crystal, symmetry, case, method, remark, result
Ti3AlC, C2/m, "Sb substituting for Ti, 1 in 21", SG4, doubtful: it includes the strain energy of another functional's geometry, energy of substitution 3.6 eV
scandium iridium nickel boride ScIr₂NiB, "P4/mmm, no. 123", "neutral missing Sc atom, 30-atom supercell, elemental reference states", HSE06, doubtful: it includes the strain energy of another functional's geometry, energy of formation 6.4 eV